Calculated properties

PrCoGe3(110) surface (I4mm), spin-paired calculation; r²SCAN; work function Φ: 4.0 eV
ScHfRh2(110) surface (Fm-3m); r²SCAN; work function Φ: 4.1 eV
LiSc3O4(100) surface (I4/mmm); r²SCAN; work function Φ: 2.5 eV
SrPd2Sb2 (P4/nmm), (103) surface; r²SCAN; work function Φ: 3.9 eV
Hf2MnIr(331) surface (Fm-3m), spin-paired calculation; r²SCAN; work function Φ: 4.0 eV
Ni3RhZn4 (Pmmm), (112) surface, no spin; r²SCAN; work function Φ: 4.8 eV
tetragonal pentamolybdenum trisilicide(321) surface (I4/mcm); r²SCAN; work function Φ: 4.4 eV
MnCoAl2(100) surface (I4/mmm); r²SCAN; work function Φ: 4.8 eV